At the DFT-PBEsol level, WMoNi2 [Pmm2] (+1.6% biaxial strain in the (100) plane, other dimensions held) (remark: doubtful) shows a mean Fermi velocity of 3.184 10⁵ m/s.